Simulation summary

amorphous-SiO₂/mostly crystalline HfO₂ interface with an oxide layer of Ra and Zr in a 50:50 ratio at a dose of 10.9×10¹⁴ cations per cm² by r²SCAN with HSE06's opening (remark: a learned potential made the glass; this method failed its lab check) => calculated slab Eg 4.644 eV
NaTmS₂(101̄4) with a NaCl(100) overlayer by r²SCAN+rVV10 => work per unit area to separate the interface into two free surfaces 0.78 J/m2, minimum distance across the interface d_min 2.76 angstrom, interfacial dipole shift -0.81 eV
ZnSe(100) with a MgF₂(100) overlayer by r²SCAN+rVV10 => work per unit area to separate the interface into two free surfaces 0.21 J/m2, minimum distance across the interface d_min 2.35 angstrom, interfacial dipole shift -0.07 eV
GaN covered by Ti₀.₉Nb₀.₁O₂.₀₅ by dielectric-dependent PBE0 (remark: a learned potential made the glass) => calculated insulator bandgap Eg 4.654 eV